HISS predicts that NbAs in No. 109 (under biaxial strain of +1% in the (110) plane) has an energy relative to the unstrained cell of 4.636 meV/atom and a mean in-plane stress, positive in tension of 4.264 GPa.

DFT-r2SCAN gives BN in No. 216 (ε_[001] = +2.4%, uniaxial) an energy relative to the unstrained cell of 7.753 meV/atom and a uniaxial stress, positive in tension of 18.18 GPa.

DFT-PBEsol gives 2H-AlN ((11-20) in-plane biaxial strain of -2.4%, no out-of-plane cell relaxation) an energy relative to the unstrained cell of 18.69 meV/atom and a mean in-plane stress, positive in tension of -12.29 GPa.

DFT-PBEsol predicts that ordered HgS0.5Te0.5 in No. 115 (under biaxial strain of +3% in the (001) plane) has an energy relative to the unstrained cell of 6.445 meV/atom and a mean in-plane stress, positive in tension of 1.127 GPa.

PET-OMAD-S (machine-learned potential) gives GaBP2 in No. 156 ((10-10) in-plane biaxial strain of +2.4%, no out-of-plane cell relaxation) an energy relative to the unstrained cell of 14.88 meV/atom and a mean in-plane stress, positive in tension of 6.059 GPa.

SevenNet-0 (machine-learned potential) gives Rb2AuCuSe2 in No. 12 (ε_[001] = -1%, uniaxial) an energy relative to the unstrained cell of 0.287 meV/atom and a uniaxial stress, positive in tension of -0.260 GPa.

Tersoff (force field) predicts that wurtzite BeO (under biaxial strain of -2% in the (10-10) plane) has an energy relative to the unstrained cell of 9.901 meV/atom and a mean in-plane stress, positive in tension of -11.02 GPa.

WC gives rock-salt BaTe in Fm-3m (+0.75% biaxial strain in the (001) plane) an energy relative to the unstrained cell of 1.120 meV/atom and a mean in-plane stress, positive in tension of 0.566 GPa.

PET-MAD-S 1.6 (machine-learned potential) predicts that ordered Si0.5Ge0.125Sn0.375 in No. 35 (under biaxial strain of +4.5% in the (001) plane) has an energy relative to the unstrained cell of 31.02 meV/atom and a mean in-plane stress, positive in tension of 4.159 GPa.

BEEF-vdW gives MgSnO3 in No. 11 (ε_[010] = -1.6%, uniaxial) an energy relative to the unstrained cell of 2.268 meV/atom and a uniaxial stress, positive in tension of -3.196 GPa.

r2SCAN+rVV10 gives orthorhombic SnSe in No. 62 (ε_[100] = +0.8%, uniaxial) an energy relative to the unstrained cell of 0.237 meV/atom and a uniaxial stress, positive in tension of 0.349 GPa.

DFT-PBEsol gives Mg2HgZn5Se8 in No. 156 (ε_[11-20] = +3%, uniaxial) an energy relative to the unstrained cell of 3.874 meV/atom and a uniaxial stress, positive in tension of 1.699 GPa.

DFT-r2SCAN gives Mg4ZnS2Se3 in No. 44 ((001) in-plane biaxial strain of +1.5%, no out-of-plane cell relaxation) an energy relative to the unstrained cell of 3.965 meV/atom and a mean in-plane stress, positive in tension of 1.705 GPa.

DFT-PBEsol predicts that VCoGe in No. 194 ((0001) in-plane biaxial strain of -2.4%, no out-of-plane cell relaxation) has an energy relative to the unstrained cell of 25.74 meV/atom and a mean in-plane stress, positive in tension of -15.12 GPa.

MACE-MPA-0 (machine-learned potential) gives RbInSe in Cmcm (+2% uniaxial strain along [010]) an energy relative to the unstrained cell of 1.256 meV/atom and a uniaxial stress, positive in tension of 0.560 GPa.

r2SCAN+D3(BJ) predicts that skippenite (Bi2Se2Te) ((0001) in-plane biaxial strain of +1.5%, no out-of-plane cell relaxation) has an energy relative to the unstrained cell of 4.293 meV/atom and a mean in-plane stress, positive in tension of 1.442 GPa.